Relaxed structures from a DFT study of the reaction O-SiH(NMe2)2* + H2O → O-Si(NMe2)2(OH)* + H2 (co-reactant's ligand exchange; following O-H* + SiH(NMe2)3 → O-SiH(NMe2)2* + HNMe2; the grafted Si is bonded to one O of the surface) on α-cristobalite SiO2(101) with 4.9 single silanols per nm²

They can include metastable forms, forms that only their symmetry keeps from distorting, and reference structures, such as a clean host or a free molecule. Many lattices were held, and may come from another functional. Learned potentials proposed many of the starting structures, and made any amorphous part.

A slab (4 C, 30 H, 2 N, 65 O and 33 Si atoms), relaxed in r2SCAN+rVV10 with the first 40 atoms held:
134
Lattice="12.8567 0 0 -2.0524 12.6918 0 0 0 27.5" pbc="T T F"
H 7.08 2.814 6
H 3.353 5.987 6
H -0.375 9.16 6
H 8.755 12.333 6
H 1.73 0.184 6.474
H 10.859 3.357 6.474
H 7.132 6.53 6.474
H 3.405 9.703 6.474
O 5.86 1.102 7.332
O 2.133 4.275 7.332
O 11.262 7.448 7.332
O 7.535 10.621 7.332
Si 6.589 2.542 7.355
Si 2.862 5.715 7.355
Si -0.866 8.888 7.355
Si 8.264 12.061 7.355
Si 2.254 0.294 7.843
O 9.266 0.518 7.774
Si 11.383 3.467 7.843
O 5.539 3.691 7.774
Si 7.656 6.64 7.843
O 1.812 6.864 7.774
Si 3.929 9.813 7.843
O 10.942 10.037 7.774
O 0 2.816 7.898
O 9.129 5.989 7.898
O 5.402 9.162 7.898
O 1.675 12.335 7.898
Si 5.232 0.017 8.345
O 2.383 1.84 8.29
Si 1.505 3.19 8.345
O 11.512 5.013 8.29
Si 10.634 6.363 8.345
O 7.785 8.186 8.29
Si 6.907 9.536 8.345
O 4.058 11.358 8.29
O 7.806 2.577 8.414
O 4.078 5.75 8.414
O 0.351 8.923 8.414
O 9.48 12.096 8.414
Si 10.779 11.24 8.847
Si 9.107 1.72 8.852
O 10.408 2.677 8.866
Si 5.376 4.889 8.854
O 6.679 5.847 8.868
Si 1.65 8.068 8.858
O 2.958 9.017 8.867
O -0.773 12.193 8.867
O 5.287 0.666 9.815
O 1.548 3.833 9.823
O 10.649 6.999 9.829
O 6.898 10.152 9.84
O 5.17 4.288 10.34
O 10.559 10.668 10.339
O 8.94 1.137 10.352
O 1.441 7.537 10.373
O 0.096 2.149 11.214
O 1.852 11.616 11.199
Si 4.628 0.373 11.251
Si 0.888 3.563 11.264
O 9.201 5.335 11.25
Si 10 6.742 11.281
Si 6.293 9.923 11.318
O 5.5 8.512 11.364
O 3.558 1.541 11.571
O -0.128 4.766 11.61
O 8.988 7.949 11.646
O 5.282 11.127 11.696
Si -1.743 10.867 11.846
Si 9.437 1.362 11.878
Si 5.659 4.46 11.876
Si 1.94 7.696 11.908
O -0.271 10.232 11.987
O 10.903 0.734 12.139
O 7.141 3.855 12.079
O 3.408 7.055 12.082
O 9.554 2.927 12.247
O -1.612 12.429 12.24
O 5.763 6.021 12.269
O 5.79 0.447 12.372
Si 12.456 1.109 12.359
O 2.046 3.548 12.395
Si 8.671 4.277 12.366
O 11.172 6.743 12.393
Si 4.95 7.403 12.417
O 2.072 9.243 12.382
O 7.5 9.957 12.394
Si 1.249 10.641 12.356
Si 3.353 2.652 12.733
O 8.395 0.592 12.848
O 4.631 3.642 12.826
Si -0.365 5.884 12.76
Si 8.825 9.102 12.769
O 10.092 10.099 12.836
Si 5.056 12.302 12.79
O 0.899 6.891 12.853
O -0.165 1.793 13.823
O 8.803 4.931 13.847
O 1.342 11.451 13.752
O 5.22 7.876 13.945
H 3.227 0.925 14.126
H 0.751 1.771 14.141
O 3.022 1.875 14.13
H 9.699 5.062 14.185
O -0.694 5.153 14.176
H 5.062 8.777 14.246
O 4.804 11.676 14.239
H -0.405 4.238 14.275
O 8.672 8.481 14.265
H 8.075 7.73 14.366
H 1.993 11.203 14.482
H 7.783 11.503 14.732
H 7.949 10.085 15.268
H 8.189 0.835 15.483
O 7.566 10.948 15.49
Si 4.49 11.189 15.756
H 2.816 8.891 15.883
H 4.987 9.797 15.876
H 1.193 9.592 15.982
N 2.763 11.001 15.99
C 2.224 9.684 16.343
H 0.958 12.046 16.306
H 4.476 0.36 16.358
C 8.107 0.673 16.558
C 2.004 12.081 16.63
N 5.062 12.347 16.848
H 9.097 0.39 16.938
H 7.813 1.624 17.022
H 2.217 9.527 17.43
H 2.022 11.996 17.724
C 4.907 12.092 18.268
H 4.182 11.29 18.443
H 5.858 11.786 18.728
H 6.601 0.296 18.791

A slab (4 C, 30 H, 2 N, 65 O and 33 Si atoms), relaxed in r2SCAN+rVV10 with the first 40 atoms held:
134
Lattice="12.8567 0 0 -2.0524 12.6918 0 0 0 27.5" pbc="T T F"
H 7.08 2.814 6
H 3.353 5.987 6
H -0.375 9.16 6
H 8.755 12.333 6
H 1.73 0.184 6.474
H 10.859 3.357 6.474
H 7.132 6.53 6.474
H 3.405 9.703 6.474
O 5.86 1.102 7.332
O 2.133 4.275 7.332
O 11.262 7.448 7.332
O 7.535 10.621 7.332
Si 6.589 2.542 7.355
Si 2.862 5.715 7.355
Si -0.866 8.888 7.355
Si 8.264 12.061 7.355
Si 2.254 0.294 7.843
O 9.266 0.518 7.774
Si 11.383 3.467 7.843
O 5.539 3.691 7.774
Si 7.656 6.64 7.843
O 1.812 6.864 7.774
Si 3.929 9.813 7.843
O 10.942 10.037 7.774
O 0 2.816 7.898
O 9.129 5.989 7.898
O 5.402 9.162 7.898
O 1.675 12.335 7.898
Si 5.232 0.017 8.345
O 2.383 1.84 8.29
Si 1.505 3.19 8.345
O 11.512 5.013 8.29
Si 10.634 6.363 8.345
O 7.785 8.186 8.29
Si 6.907 9.536 8.345
O 4.058 11.358 8.29
O 7.806 2.577 8.414
O 4.078 5.75 8.414
O 0.351 8.923 8.414
O 9.48 12.096 8.414
Si 9.11 1.724 8.84
Si 5.375 4.885 8.847
O 10.408 2.682 8.862
O 6.674 5.848 8.865
Si 1.654 8.061 8.858
O 2.951 9.026 8.867
Si 10.778 11.239 8.855
O -0.772 12.19 8.866
O 5.273 0.658 9.824
O 1.552 3.855 9.811
O 10.637 7.027 9.819
O 6.863 10.162 9.841
O 8.956 1.138 10.334
O 5.178 4.215 10.303
O 1.509 7.453 10.352
O 10.554 10.7 10.363
O 0.086 2.209 11.209
Si 0.872 3.624 11.247
Si 4.597 0.438 11.266
O 9.105 5.478 11.264
Si 9.971 6.844 11.276
Si 6.264 10.019 11.335
O 1.769 11.711 11.262
O 5.424 8.641 11.454
O 3.562 1.644 11.564
O -0.155 4.824 11.565
O 9.011 8.092 11.631
O 5.306 11.276 11.703
Si 9.449 1.476 11.837
Si 5.667 4.487 11.821
Si 1.943 7.688 11.899
Si 11.065 10.938 11.884
O 5.777 6.076 12.03
O 9.602 3.057 12.1
O 7.138 3.88 12.092
O -0.331 10.304 12.076
O 10.887 0.822 12.159
O 3.418 7.132 12.249
O 1.981 9.263 12.227
O -1.64 12.505 12.247
Si 8.662 4.352 12.343
O 5.741 0.506 12.41
Si 12.44 1.188 12.368
O 2.024 3.634 12.387
O 11.149 6.798 12.384
Si 5.001 7.423 12.444
O 7.469 10.059 12.405
Si 1.207 10.665 12.373
Si 3.345 2.758 12.722
Si -0.397 5.921 12.735
O 8.351 0.824 12.818
O 4.618 3.753 12.817
O 0.882 6.907 12.843
Si 8.782 9.197 12.8
Si 5.081 12.463 12.785
O 10.041 10.203 12.894
H 4.103 9.877 13.639
O -0.17 1.89 13.824
H 3.533 9.423 13.765
O 1.393 11.344 13.836
O 8.817 4.914 13.856
O 5.513 7.659 13.964
H 0.749 1.873 14.132
O 3.011 2.001 14.131
O -0.733 5.165 14.137
H 3.305 1.081 14.198
H -0.46 4.242 14.214
H 9.714 5.104 14.162
H 7.859 7.864 14.301
O 8.565 8.524 14.26
O 4.961 11.914 14.284
H 5.292 8.439 14.5
H 2.129 11.111 14.451
H 8.331 1.016 15.441
O 5.5 9.782 15.775
H 6.465 9.794 15.767
Si 4.791 11.278 15.758
H 3.219 8.856 16.079
N 3.12 10.964 16.084
H 1.586 9.531 16.229
H 4.764 0.333 16.319
H 1.296 11.962 16.425
C 8.259 0.89 16.521
C 2.634 9.658 16.528
C 2.355 12.059 16.688
N 5.485 12.365 16.849
H 9.277 0.865 16.931
H 7.753 1.772 16.937
H 2.688 9.55 17.62
H 2.435 12.063 17.784
C 5.377 12.121 18.275
H 4.829 11.193 18.468
H 6.367 12.025 18.74
H 6.899 0.248 18.782

A slab (4 C, 30 H, 2 N, 65 O and 33 Si atoms), relaxed in r2SCAN+rVV10 with the first 40 atoms held:
134
Lattice="12.8567 0 0 -2.0524 12.6918 0 0 0 27.5" pbc="T T F"
H 7.08 2.814 6
H 3.353 5.987 6
H -0.375 9.16 6
H 8.755 12.333 6
H 1.73 0.184 6.474
H 10.859 3.357 6.474
H 7.132 6.53 6.474
H 3.405 9.703 6.474
O 5.86 1.102 7.332
O 2.133 4.275 7.332
O 11.262 7.448 7.332
O 7.535 10.621 7.332
Si 6.589 2.542 7.355
Si 2.862 5.715 7.355
Si -0.866 8.888 7.355
Si 8.264 12.061 7.355
Si 2.254 0.295 7.843
O 9.267 0.518 7.773
Si 11.383 3.467 7.843
O 5.539 3.691 7.773
Si 7.656 6.64 7.843
O 1.812 6.864 7.773
Si 3.929 9.813 7.843
O 10.941 10.037 7.773
O 0 2.816 7.898
O 9.129 5.989 7.898
O 5.402 9.162 7.898
O 1.675 12.335 7.898
Si 5.232 0.017 8.345
O 2.383 1.84 8.29
Si 1.505 3.19 8.345
O 11.512 5.013 8.29
Si 10.634 6.363 8.345
O 7.785 8.186 8.29
Si 6.907 9.536 8.345
O 4.058 11.358 8.29
O 7.806 2.577 8.414
O 4.078 5.75 8.414
O 0.351 8.923 8.414
O 9.481 12.096 8.414
Si 9.103 1.719 8.835
O 10.407 2.672 8.867
Si 5.378 4.89 8.854
O 6.68 5.848 8.864
Si 1.653 8.066 8.854
O 2.955 9.022 8.865
Si 10.78 11.24 8.854
O -0.773 12.195 8.866
O 5.275 0.672 9.816
O 1.513 3.815 9.835
O 10.669 6.99 9.829
O 6.902 10.177 9.833
O 8.884 1.079 10.297
O 5.191 4.3 10.346
O 1.472 7.502 10.357
O 10.589 10.683 10.36
O 1.782 11.684 11.21
Si 4.611 0.412 11.255
Si 0.896 3.617 11.312
O 9.177 5.416 11.325
Si 10.024 6.79 11.289
O 5.554 8.504 11.322
Si 6.296 9.94 11.31
O 0.1 2.204 11.353
O 3.581 1.606 11.596
O 9.038 8.031 11.595
O -0.102 4.837 11.653
O 5.268 11.129 11.699
Si 9.424 1.344 11.791
Si 5.714 4.488 11.871
Si 1.992 7.708 11.88
Si -1.751 10.892 11.883
O 10.872 0.665 12.006
O 9.599 2.916 12.072
O 7.184 3.85 12.067
O 3.457 7.072 12.084
O -0.279 10.264 12.077
O 5.834 6.051 12.252
O 2.117 9.278 12.256
Si 1.263 10.642 12.342
O -1.628 12.456 12.277
O 5.77 0.426 12.381
Si 12.378 1.099 12.38
O 2.089 3.62 12.404
Si 8.728 4.251 12.356
O 11.194 6.805 12.403
Si 4.998 7.426 12.406
O 7.492 10.003 12.4
O 8.378 0.646 12.805
Si 3.391 2.725 12.758
O 4.681 3.699 12.839
Si -0.327 5.97 12.798
Si 8.802 9.131 12.757
Si 5.068 12.318 12.777
O 0.947 6.96 12.856
O 10.079 10.12 12.866
O 1.446 11.353 13.804
O 12.339 1.684 13.906
O 9.034 4.749 13.868
O 5.13 8.025 13.906
H 3.273 1.039 14.215
O 3.104 1.989 14.179
H 6.02 8.215 14.23
O 8.464 8.404 14.176
H 0.298 2.041 14.279
O -0.518 5.314 14.266
H 2.275 11.165 14.26
O 4.857 11.753 14.271
H 8.909 7.572 14.371
H 9.259 3.98 14.463
H 11.44 5.035 14.475
H 6.352 1.657 14.563
H 7.982 12.389 14.657
H 10.615 2.215 14.832
O 9.82 2.607 15.226
H 8.856 10.947 15.183
H 9.172 1.876 15.365
C 8.19 11.749 15.52
C 6.617 1.867 15.6
H 6.988 2.898 15.642
Si 5.457 11.926 15.792
N 7.651 0.946 16.081
N 6.959 11.194 16.059
H 5.699 1.821 16.205
H 8.738 12.345 16.267
H 7.729 9.303 16.565
H 4.479 11.258 16.682
C 7.175 10.131 17.023
H 6.22 9.746 17.388
C 8.031 1.27 17.462
H 8.44 2.284 17.511
H 8.802 0.577 17.81
H 7.753 10.484 17.891
H 7.174 1.213 18.149

A slab (4 C, 30 H, 2 N, 65 O and 33 Si atoms), relaxed in r2SCAN+rVV10 with the first 40 atoms held:
134
Lattice="12.8567 0 0 -2.0524 12.6918 0 0 0 27.5" pbc="T T F"
H 7.08 2.814 6
H 3.353 5.987 6
H -0.375 9.16 6
H 8.755 12.333 6
H 1.73 0.184 6.474
H 10.859 3.357 6.474
H 7.132 6.53 6.474
H 3.405 9.703 6.474
O 5.86 1.102 7.332
O 2.133 4.275 7.332
O 11.262 7.448 7.332
O 7.535 10.621 7.332
Si 6.589 2.542 7.355
Si 2.862 5.715 7.355
Si -0.866 8.888 7.355
Si 8.264 12.061 7.355
Si 2.254 0.295 7.843
O 9.267 0.518 7.773
Si 11.383 3.467 7.843
O 5.539 3.691 7.773
Si 7.656 6.64 7.843
O 1.812 6.864 7.773
Si 3.929 9.813 7.843
O 10.941 10.037 7.773
O 0 2.816 7.898
O 9.129 5.989 7.898
O 5.402 9.162 7.898
O 1.675 12.335 7.898
Si 5.232 0.017 8.345
O 2.383 1.84 8.29
Si 1.505 3.19 8.345
O 11.512 5.013 8.29
Si 10.634 6.363 8.345
O 7.785 8.186 8.29
Si 6.907 9.536 8.345
O 4.058 11.358 8.29
O 7.806 2.577 8.414
O 4.078 5.75 8.414
O 0.351 8.923 8.414
O 9.481 12.096 8.414
Si 9.109 1.723 8.846
O 10.409 2.679 8.863
Si 5.378 4.891 8.856
O 6.68 5.848 8.865
Si 1.649 8.064 8.851
O 2.955 9.017 8.868
Si 10.778 11.238 8.853
O -0.774 12.19 8.866
O 5.267 0.641 9.83
O 1.539 3.829 9.825
O 10.678 7.01 9.819
O 6.892 10.162 9.837
O 8.937 1.151 10.343
O 1.435 7.471 10.34
O 10.548 10.67 10.347
O 5.188 4.325 10.361
O 0.121 2.138 11.242
O 9.184 5.355 11.202
Si 9.989 6.759 11.248
Si 4.604 0.39 11.276
Si 0.885 3.567 11.271
O 5.476 8.519 11.318
Si 6.262 9.94 11.307
O 1.734 11.685 11.251
O 3.59 1.612 11.589
O -0.148 4.764 11.607
O 8.977 7.97 11.574
O 5.26 11.145 11.687
Si 9.424 1.391 11.867
Si 5.663 4.521 11.899
Si 1.912 7.682 11.872
Si 11.067 10.846 11.872
O -0.321 10.211 12.029
O 10.887 0.766 12.129
O 7.144 3.923 12.134
O 3.38 7.05 12.101
O 9.552 2.961 12.234
O 2.046 9.243 12.248
O 5.764 6.085 12.296
O -1.661 12.406 12.281
O 5.757 0.408 12.406
Si 12.44 1.107 12.38
O 2.044 3.595 12.4
Si 8.689 4.319 12.352
O 11.139 6.749 12.388
Si 4.91 7.452 12.399
O 7.452 9.951 12.403
Si 1.207 10.624 12.364
Si -0.394 5.89 12.746
Si 8.76 9.067 12.746
O 8.358 0.647 12.812
Si 3.359 2.714 12.751
O 0.868 6.901 12.839
O 10.038 10.055 12.843
Si 5.06 12.304 12.808
O 4.628 3.716 12.851
O -0.194 1.798 13.843
O 8.915 5.022 13.811
O 1.403 11.29 13.825
O 5.001 8.092 13.901
H 9.822 4.982 14.15
H 0.712 1.75 14.185
O 3.011 1.968 14.158
O -0.738 5.168 14.167
H 8.688 7.378 14.217
H 5.884 8.307 14.23
O 8.44 8.309 14.151
H 3.354 1.072 14.28
H -0.4 4.274 14.298
O 4.904 11.682 14.278
H 1.888 10.706 14.461
H 5.928 1.336 14.711
H 3.549 9.189 14.815
H 9.998 0.261 14.909
H 7.05 2.683 14.938
H 8.861 11.434 14.863
O 2.747 9.466 15.289
C 6.546 1.849 15.449
H 2.246 8.653 15.413
C 8.259 12.093 15.505
Si 5.512 11.945 15.8
N 7.509 0.943 16.045
N 7.103 11.402 16.045
H 5.875 2.281 16.206
H 8.034 9.528 16.327
H 8.916 12.459 16.309
H 8.904 2.409 16.641
H 4.667 11.102 16.671
C 7.446 10.268 16.883
C 8.31 1.587 17.067
H 6.54 9.782 17.252
H 8.998 0.871 17.522
H 8.039 10.584 17.755
H 7.681 2.012 17.863

A slab (4 C, 30 H, 2 N, 65 O and 33 Si atoms), relaxed in r2SCAN+rVV10 with the first 40 atoms held:
134
Lattice="12.8567 0 0 -2.0524 12.6918 0 0 0 27.5" pbc="T T F"
H 7.08 2.814 6
H 3.353 5.987 6
H -0.375 9.16 6
H 8.755 12.333 6
H 1.73 0.184 6.474
H 10.859 3.357 6.474
H 7.132 6.53 6.474
H 3.405 9.703 6.474
O 5.86 1.102 7.332
O 2.133 4.275 7.332
O 11.262 7.448 7.332
O 7.535 10.621 7.332
Si 6.589 2.542 7.355
Si 2.862 5.715 7.355
Si -0.866 8.888 7.355
Si 8.264 12.061 7.355
Si 2.254 0.295 7.843
O 9.267 0.518 7.773
Si 11.383 3.467 7.843
O 5.539 3.691 7.773
Si 7.656 6.64 7.843
O 1.812 6.864 7.773
Si 3.929 9.813 7.843
O 10.941 10.037 7.773
O 0 2.816 7.898
O 9.129 5.989 7.898
O 5.402 9.162 7.898
O 1.675 12.335 7.898
Si 5.232 0.017 8.345
O 2.383 1.84 8.29
Si 1.505 3.19 8.345
O 11.512 5.013 8.29
Si 10.634 6.363 8.345
O 7.785 8.186 8.29
Si 6.907 9.536 8.345
O 4.058 11.358 8.29
O 7.806 2.577 8.414
O 4.078 5.75 8.414
O 0.351 8.923 8.414
O 9.481 12.096 8.414
Si 9.104 1.719 8.84
O 10.407 2.674 8.867
Si 5.374 4.888 8.854
O 6.679 5.843 8.867
Si 1.655 8.072 8.857
O 2.959 9.022 8.863
Si 10.778 11.238 8.852
O -0.775 12.193 8.866
O 5.289 0.669 9.816
O 1.517 3.818 9.834
O 10.66 6.968 9.842
O 6.93 10.163 9.831
O 8.903 1.099 10.315
O 5.142 4.292 10.338
O 10.56 10.669 10.348
O 1.485 7.561 10.381
Si 4.606 0.396 11.244
O 1.774 11.674 11.182
O 0.053 2.217 11.313
Si 0.87 3.616 11.295
O 9.117 5.421 11.323
Si 9.996 6.776 11.299
O 5.543 8.513 11.327
Si 6.302 9.942 11.298
O 3.573 1.598 11.56
O -0.099 4.858 11.633
O 9.039 8.039 11.604
O 5.291 11.162 11.615
Si 9.403 1.373 11.823
Si 5.656 4.472 11.864
Si 1.97 7.783 11.915
Si 11.087 10.886 11.865
O 7.125 3.833 12.035
O -0.299 10.257 12.039
O 10.853 0.714 12.085
O 9.553 2.946 12.121
O 5.774 6.036 12.24
O 3.43 7.141 12.155
O -1.641 12.46 12.223
O 5.756 0.403 12.386
Si 12.386 1.109 12.372
O 2.046 3.594 12.41
Si 8.651 4.269 12.365
O 11.151 6.757 12.434
Si 4.992 7.439 12.418
O 2.08 9.337 12.36
O 7.48 10.005 12.404
Si 1.217 10.709 12.371
Si 3.35 2.688 12.736
Si 5.068 12.296 12.743
O 8.345 0.665 12.822
O 4.628 3.679 12.845
Si -0.338 5.976 12.788
Si 8.793 9.138 12.767
O 0.908 7.005 12.853
O 10.065 10.135 12.871
O 1.299 11.547 13.753
O 12.486 1.693 13.898
O 8.849 4.802 13.878
O 5.203 8.014 13.921
H 3.148 0.929 14.077
O 3.031 1.894 14.126
H 0.523 1.812 14.246
O -0.554 5.301 14.247
H 6.116 8.162 14.206
O 8.439 8.411 14.181
O 4.923 11.59 14.177
H 8.896 7.588 14.393
H 5.864 1.571 14.492
H 9.252 4.132 14.473
H 2.006 11.425 14.476
H 0.232 4.993 14.705
H 10.784 2.391 14.836
H 9.369 1.824 15.015
H 3.484 9.334 15.068
O 9.911 2.6 15.208
H 6.956 2.671 15.343
C 6.211 1.875 15.48
H 1.799 9.425 15.613
Si 4.544 11.822 15.742
C 2.825 9.739 15.839
N 2.9 11.211 15.859
H 5.353 2.311 16.012
N 6.784 0.752 16.208
H 5.436 11.004 16.591
H 1.004 11.489 16.72
H 3.111 9.305 16.807
H 4.16 0.174 16.893
C 2.045 11.776 16.905
H 8.034 1.908 17.443
C 7.273 1.122 17.526
H 2.32 11.419 17.908
H 7.729 0.261 18.021
H 6.465 1.5 18.169

A slab (4 C, 30 H, 2 N, 65 O and 33 Si atoms), relaxed in r2SCAN+rVV10 with the first 40 atoms held:
134
Lattice="12.8567 0 0 -2.0524 12.6918 0 0 0 27.5" pbc="T T F"
H 7.08 2.814 6
H 3.353 5.987 6
H -0.375 9.16 6
H 8.755 12.333 6
H 1.73 0.184 6.474
H 10.859 3.357 6.474
H 7.132 6.53 6.474
H 3.405 9.703 6.474
O 5.86 1.102 7.332
O 2.133 4.275 7.332
O 11.262 7.448 7.332
O 7.535 10.621 7.332
Si 6.589 2.542 7.355
Si 2.862 5.715 7.355
Si -0.866 8.888 7.355
Si 8.264 12.061 7.355
Si 2.254 0.294 7.843
O 9.266 0.518 7.774
Si 11.383 3.467 7.843
O 5.539 3.691 7.774
Si 7.656 6.64 7.843
O 1.812 6.864 7.774
Si 3.929 9.813 7.843
O 10.942 10.037 7.774
O 0 2.816 7.898
O 9.129 5.989 7.898
O 5.402 9.162 7.898
O 1.675 12.335 7.898
Si 5.232 0.017 8.345
O 2.383 1.84 8.29
Si 1.505 3.19 8.345
O 11.512 5.013 8.29
Si 10.634 6.363 8.345
O 7.785 8.186 8.29
Si 6.907 9.536 8.345
O 4.058 11.358 8.29
O 7.806 2.577 8.414
O 4.078 5.75 8.414
O 0.351 8.923 8.414
O 9.48 12.096 8.414
Si 9.1 1.719 8.843
O 10.41 2.668 8.869
Si 5.381 4.89 8.852
O 6.68 5.849 8.868
Si 1.653 8.071 8.861
O 2.959 9.019 8.864
Si 10.776 11.238 8.854
O -0.775 12.192 8.867
O 5.289 0.664 9.819
O 1.514 3.787 9.847
O 10.678 7 9.827
O 6.93 10.17 9.828
O 8.833 1.135 10.319
O 5.207 4.291 10.347
O 10.549 10.665 10.346
O 1.477 7.553 10.385
O 9.265 5.302 11.232
O 1.79 11.648 11.179
Si 4.627 0.367 11.252
Si 0.906 3.573 11.325
Si 10.027 6.731 11.274
O 5.536 8.486 11.28
Si 6.3 9.914 11.287
O 0.12 2.167 11.412
O 3.595 1.567 11.592
O 8.988 7.916 11.623
O 5.272 11.107 11.64
O -0.072 4.808 11.671
Si 9.411 1.308 11.817
O 10.861 0.617 11.89
Si 5.723 4.491 11.871
Si 1.963 7.76 11.922
Si 11.073 10.847 11.869
O -0.302 10.229 12.007
O 7.2 3.89 12.106
O 3.43 7.123 12.146
O 9.588 2.866 12.209
O 5.797 6.052 12.251
O -1.671 12.401 12.293
O 5.779 0.383 12.388
Si 12.333 1.049 12.403
O 2.118 3.598 12.408
Si 8.755 4.241 12.352
O 11.178 6.751 12.411
Si 4.989 7.443 12.398
O 2.068 9.312 12.374
O 7.48 9.944 12.39
Si 1.206 10.687 12.36
Si 3.425 2.701 12.725
O 8.379 0.575 12.822
O 4.707 3.674 12.838
Si -0.332 5.944 12.8
Si 8.779 9.057 12.757
O 10.069 10.027 12.843
Si 5.073 12.251 12.763
O 0.919 6.966 12.871
O 1.277 11.534 13.738
O 8.98 4.888 13.834
O 12.186 1.566 13.917
O 5.196 8.05 13.889
H 3.129 0.986 14.116
O 3.169 1.959 14.169
H 9.89 4.847 14.164
O -0.651 5.275 14.244
H 6.108 8.21 14.172
O 8.418 8.353 14.184
O 4.881 11.559 14.2
H 8.777 7.471 14.336
H -0.044 2.156 14.373
H 1.957 11.354 14.476
H 6.001 1.508 14.556
H -0.001 4.653 14.617
H 1.857 2.812 15.006
H 3.414 9.188 15.007
O 1.016 3.225 15.304
H 7.147 2.45 15.521
H 1.713 9.27 15.504
C 6.294 1.761 15.576
C 2.733 9.572 15.77
N 2.817 11.041 15.84
Si 4.457 11.675 15.763
H 5.45 2.3 16.03
H 0.951 3.055 16.248
N 6.637 0.572 16.337
H 5.332 10.807 16.581
H 2.99 9.107 16.732
H 0.902 11.305 16.662
C 1.94 11.574 16.885
H 2.019 12.663 16.916
C 6.998 0.856 17.711
H 7.83 1.572 17.753
H 2.187 11.177 17.881
H 5.262 12.635 18.223
H 6.157 1.288 18.275

A slab (4 C, 28 H, 2 N, 64 O and 33 Si atoms), relaxed in r2SCAN+rVV10 with the first 40 atoms held:
131
Lattice="12.8567 0 0 -2.0524 12.6918 0 0 0 27.5" pbc="T T F"
H 7.08 2.814 6
H 3.353 5.987 6
H -0.375 9.16 6
H 8.755 12.333 6
H 1.73 0.184 6.474
H 10.859 3.357 6.474
H 7.132 6.53 6.474
H 3.405 9.703 6.474
O 5.86 1.102 7.332
O 2.133 4.275 7.332
O 11.262 7.448 7.332
O 7.535 10.621 7.332
Si 6.589 2.542 7.355
Si 2.862 5.715 7.355
Si -0.866 8.888 7.355
Si 8.264 12.061 7.355
Si 2.254 0.294 7.843
O 9.266 0.518 7.774
Si 11.383 3.467 7.843
O 5.539 3.691 7.774
Si 7.656 6.64 7.843
O 1.812 6.864 7.774
Si 3.929 9.813 7.843
O 10.942 10.037 7.774
O 0 2.816 7.898
O 9.129 5.989 7.898
O 5.402 9.162 7.898
O 1.675 12.335 7.898
Si 5.232 0.017 8.345
O 2.383 1.84 8.29
Si 1.505 3.19 8.345
O 11.512 5.013 8.29
Si 10.634 6.363 8.345
O 7.785 8.186 8.29
Si 6.907 9.536 8.345
O 4.058 11.358 8.29
O 7.806 2.577 8.414
O 4.078 5.75 8.414
O 0.351 8.923 8.414
O 9.48 12.096 8.414
Si 9.107 1.721 8.849
Si 10.778 11.239 8.849
O 10.408 2.677 8.865
Si 5.375 4.889 8.853
O 6.678 5.847 8.868
Si 1.651 8.068 8.858
O 2.958 9.018 8.866
O -0.772 12.191 8.867
O 5.288 0.655 9.823
O 1.545 3.835 9.822
O 10.641 6.996 9.831
O 6.914 10.151 9.839
O 8.934 1.134 10.344
O 5.163 4.281 10.335
O 10.554 10.673 10.343
O 1.448 7.54 10.374
O 0.084 2.16 11.213
O 1.819 11.622 11.197
Si 4.615 0.368 11.254
Si 0.878 3.572 11.261
O 9.176 5.368 11.28
Si 9.988 6.77 11.29
O 5.479 8.521 11.339
Si 6.289 9.925 11.306
O 3.559 1.549 11.572
O -0.131 4.78 11.606
O 8.997 7.994 11.643
O 5.279 11.144 11.645
Si 9.427 1.376 11.866
Si 5.655 4.46 11.867
Si 1.935 7.703 11.912
Si 11.09 10.877 11.856
O -0.295 10.236 12.004
O 10.889 0.743 12.13
O 7.132 3.845 12.071
O 3.404 7.068 12.104
O 9.552 2.943 12.22
O 5.764 6.024 12.242
O -1.623 12.442 12.241
O 5.76 0.411 12.398
Si 12.438 1.12 12.356
O 2.037 3.553 12.392
Si 8.656 4.283 12.372
O 11.166 6.754 12.398
Si 4.956 7.407 12.399
O 2.06 9.254 12.381
O 7.463 9.954 12.414
Si 1.225 10.643 12.353
Si 3.347 2.663 12.73
O 8.364 0.624 12.826
O 4.621 3.656 12.824
Si -0.372 5.894 12.761
Si 8.802 9.121 12.8
Si 5.062 12.296 12.759
O 0.891 6.903 12.855
O 10.069 10.123 12.85
O -0.193 1.812 13.819
O 1.319 11.454 13.756
O 8.759 4.89 13.872
O 5.269 7.881 13.922
H 3.211 0.935 14.115
H 0.721 1.795 14.142
O 3.026 1.888 14.131
H -0.448 4.225 14.246
H 9.636 5.137 14.192
O -0.678 5.16 14.18
H 5.023 8.761 14.23
O 4.878 11.608 14.2
O 8.661 8.474 14.275
H 7.886 7.922 14.429
H 1.999 11.234 14.45
H 8.573 0.508 15.319
Si 4.527 11.195 15.727
H 4.971 9.783 15.865
N 2.817 11.112 16.023
H 2.765 9.001 16.059
H 1.178 9.784 16.057
H 4.648 0.508 16.247
H 1.075 12.283 16.231
C 8.4 0.522 16.395
C 2.2 9.851 16.445
C 2.116 12.275 16.573
H 8.159 1.553 16.686
N 5.263 12.318 16.757
H 9.335 0.24 16.898
H 2.154 9.771 17.54
H 2.107 12.259 17.671
C 5.015 12.261 18.184
H 4.246 11.518 18.417
H 6.724 0.54 18.567
H 5.923 11.983 18.737
